First-principles data

| Formula | System | Functional | Maximum Rh-C bond length within the adsorbate [Å] | Longest intra-adsorbate C-C bond length [Å] |
|---|---|---|---|---|
| NH-precovered Rh(111) (5.7 NH per nm²) with adsorbed Rh(CH$_2$CHCH$_2$)$_3$ | surface cell area 1.57 nm² | rev-vdW-DF2 | 2.26 | 1.42 |